{"formula": "TiBi₄", "sg": "C2/c, no. 15", "xc": "PBEsol", "density of states N(E) averaged over approximately EF ± 0.4 eV [states/eV per atom]": 0.686}
{"formula": "NaTaOCl₄", "sg": "C2/m, no. 12", "xc": "optB88-vdW", "lowest ω_opt(Γ) (< 0 if imaginary) [cm^-1]": 15.62}